Simulation summary

Compound & Symmetry & Method & Result \\
\hline
Ce$_3$TaO$_6$Br$_3$ & P6$_3$/m, no. 176 & r2SCAN+U & electrons per atom (filled shells, Ce 5d) 1.3; band centre from the Fermi level (filled shells, Ce 5d) -4.01 eV; electrons per atom (filled shells, Ce 4f) 1.0; band centre from the Fermi level (filled shells, Ce 4f) -0.86 eV; electrons per atom (filled shells, Ta 5d) 2.3; band centre from the Fermi level (filled shells, Ta 5d) -5.13 eV \\
CuCr4VSe8 & F-43m & DFT (r2SCAN) & electrons per atom (filled shells, Se 4p) 4.7; band centre from the valence band top (filled shells, Se 4p) -3.26 eV \\
V5GaSn2 & I4/mcm & DFT (r2SCAN) & electrons per atom (filled shells, Sn 5s) 1.4; band centre from the valence band top (filled shells, Sn 5s) -8.26 eV; electrons per atom (filled shells, Sn 5p) 3.2; band centre from the valence band top (filled shells, Sn 5p) -3.23 eV \\
MnPt$_2$Ga$_2$ & Pmmn, no. 59 & DFT (r2SCAN) & electrons per atom (filled shells, Ga 4p) 2.2; band centre from the Fermi level (filled shells, Ga 4p) -4.00 eV \\
trirutile-type Li$_2$TiF$_6$ & - & DFT (r2SCAN) & electrons per atom (filled shells, Ti 3d) 1.7; band centre from the valence band top (filled shells, Ti 3d) -2.83 eV; electrons per atom (filled shells, F 2p) 5.6; band centre from the valence band top (filled shells, F 2p) -1.61 eV \\
Ti4ZnAlO2 & P-6m2 & DFT (r2SCAN) & electrons per atom (filled shells, O 2p) 5.0; band centre from the Fermi level (filled shells, O 2p) -7.51 eV \\
AmSb$_5$O$_{12}$ & R-3m, no. 166 & DFT (r2SCAN) & electrons per atom (filled shells, Am 6d) 1.0; band centre from the valence band top (filled shells, Am 6d) -4.08 eV; electrons per atom (filled shells, Am 5f) 6.2; band centre from the valence band top (filled shells, Am 5f) -0.70 eV; electrons per atom (filled shells, Sb 5s) 1.0; band centre from the valence band top (filled shells, Sb 5s) -7.78 eV \\
La$_6$Sn$_2$GeTe$_3$ & C2/m, no. 12 & r2SCAN+rVV10 & electrons per atom (filled shells, Sn 5p) 3.0; band centre from the Fermi level (filled shells, Sn 5p) -0.83 eV; electrons per atom (filled shells, Ge 4s) 1.4; band centre from the Fermi level (filled shells, Ge 4s) -7.18 eV; electrons per atom (filled shells, Ge 4p) 3.1; band centre from the Fermi level (filled shells, Ge 4p) -0.90 eV \\